DFT results

r2SCAN+rVV10 run on AgDySe₃Sr in P2₁/m finished: E_f = -1.77 eV per atom
DFT-r2SCAN run on LaZrIr in P4/nmm finished: color coordinate L* = 73, CIELAB red-green coordinate a* = 6, b* (CIELAB color) = 0.00, C* = 6
DFT-r2SCAN run on In₂Ru₂Y₅ in Cmce finished: ε_2^inter(3 eV) = 15, ε_2^inter(5 eV) = 4.8
DFT-HSE06 run on ordered Hf₂Se₀.₅S₀.₅ in P-6m2 finished: calculated energy band gap = 0.00 eV
DFT-r2SCAN run on BNi₅Sn in P4/mmm finished: intensity reflection coefficient at 450 nm = 57 %, intensity reflection coefficient at 550 nm = 61 %, intensity reflection coefficient at 633 nm = 60 %, intensity reflection coefficient at 650 nm = 59 %
DFT-HSE06 run on CrF₅K₂O in Cmcm finished: calculated smallest direct gap = 4.16 eV
DFT-r2SCAN run on AlCr₅Ir₆ in Immm finished: mean net atomic charge of Cr from Bader analysis = 1.00 e, mean net atomic charge of Ir from Bader analysis = -1.20 e, mean net atomic charge of Al from Bader analysis = 2.21 e
DFT-r2SCAN run on B₂C₆Ca in Fmm2 finished: rigidity modulus = 88.8 GPa, Young's modulus of elasticity = 220 GPa, Poisson's ratio ν = 0.24, mass per unit volume = 2.17 g/cm^3, bulk modulus under hydrostatic loading = 97.2 GPa, universal anisotropy factor A_U = 19
DFT-r2SCAN run on FrInPb in P4/nmm finished: average Bader volume per Fr atom = 49.6 Å^3, average Bader volume per In atom = 30.5 Å^3, average Bader volume per Pb atom = 44.6 Å^3
DFT-r2SCAN run on Mg5Sn3 in Cmmm finished: N(E_F) including spin-orbit coupling = 0.32 per eV per atom
DFT-r2SCAN run on TbS in Fm-3m finished: Tb 5d orbital occupancy per atom = 2.3, S 3p orbital occupancy per atom = 4.6, band center ε_3p − E_F of occupied S states = -5.54 eV
DFT-r2SCAN run on HfSi₂Zr₂ in P4/mbm finished: rigidity modulus = 99.9 GPa, Young's modulus of elasticity = 243 GPa, Poisson's ratio ν = 0.21, mass per unit volume = 7.50 g/cm^3, bulk modulus under hydrostatic loading = 141 GPa, universal anisotropy factor A_U = 0.28
DFT-r2SCAN run on CaCu₂La₂ in P4/mbm finished: ε_2^inter(0.5 eV) = 80, ε_2^inter(0.75 eV) = 50, ε_2^inter(1 eV) = 36, ε_2^inter(1.25 eV) = 26, ε_2^inter(1.5 eV) = 22, ε_2^inter(2 eV) = 11
DFT-r2SCAN run on IrSn₆Y₂ in Cmmm finished: absorption cross section per particle volume (C_abs/V) for a small sphere immersed in water, 400 to 700 nm = 15 μm²/μm³, absorption cross section per particle volume (C_abs/V) for a small sphere immersed in water, 700 to 1350 nm = 6.5 μm²/μm³
DFT-r2SCAN run on strontium metavanadate (SrV₂O₆) in C2/m finished: absolute value of eQV_zz/h at the vanadium nucleus = 5.36 MHz, highest V NQR frequency = 1.14 MHz
DFT-r2SCAN run on Hf3Mn2Rh in P4/mmm finished: net magnetization = 0.083 T, spin polarisation P(E_F) = -64 %